Simulation summary

Crystal & Symmetry & Case & Functional & Remark & Result \\
\hline
DyTl3 & Pm-3m & Cd substituting for Tl, 1 in 24 & PBEsol & doubtful & electronic density of states near the Fermi level (within about 0.4 eV) 1.515 states/eV per atom; spin polarization near the Fermi level -71.71 % \\
Cd3Zn2S2Te3 (11-20) & R3m & 6.4 Å film & HSE12s & - & calculated minimum direct band gap 2.496 eV \\
Ca2Ni3CuSi2 (11-20) & P3m1 & 6.0 Å film & r²SCAN & - & work function 3.80 eV \\
MoNiB2 & - & (001) film, about 13 Å thick (on the ordered crystal's own axes) & vdW-DF & - & work function 4.18 eV \\